First-principles data

Within DFT-LDA, BaSrCa2Sb2O [I4mm] is found to have an effective mass of electrons of 0.15 m₀.
BaSrW2O8 [I-4m2] was studied in vdW-DF3-opt1, where its effective mass of electrons equals 1.01 m₀.
An isolated sheet of CaTlSCl [R3m] (1 layer) was studied in r²SCAN+rVV10, where its effective mass of electrons equals 0.90 m₀.
A sheet of PbMn2Br6 [C2/m] (2 layers) was studied in HISS, where its effective mass of electrons equals 2.21 m₀.
Within r2SCAN meta-GGA, RbZnP [P63/mmc] (remark: doubtful) is found to have an effective mass of electrons of 0.18 m₀.
Within DFT-LDA, an isolated sheet of 1T-hafnium disulfide (3 layers) is found to have an effective mass of electrons of 0.44 m₀.
Within r2SCAN meta-GGA, ordered Cd0.25Hg0.25Zn0.5Te [Cm] is found to have an effective mass of electrons of 0.08 m₀.
Within WC, BeAg2SiTe4 [I-4] (remark: doubtful) is found to have an effective mass of electrons of 0.11 m₀.
In2SbAsS6Se2 [P1] was studied in TASK, where its effective mass of electrons equals 1.36 m₀.
Within r2SCAN meta-GGA, ordered Sr0.8Ca0.2S [I4/mmm] (remark: doubtful) is found to have an effective mass of electrons of 0.42 m₀.
Within r2SCAN meta-GGA, Cd3Zn3S2TeSe3 [Pm] is found to have an effective mass of electrons of 0.12 m₀.
HfSnS4 [C2/c] was studied in WC, where its effective mass of electrons equals 0.59 m₀.
cesium calcium iodide [R-3c] was studied in PBEsol+D3, where its effective mass of electrons equals 0.64 m₀.
Within mBJ, K4CuAgSbBi [Cm] is found to have an effective mass of electrons of 0.44 m₀.
ordered Mg0.5Zn0.5SiSbAs [C2] was studied in r²SCAN+SOC (remark: doubtful), where its effective mass of electrons equals 0.17 m₀.
Within DFT (PBEsol), germanium carbide [Cmc21] (remark: doubtful) is found to have an effective mass of electrons of 0.39 m₀.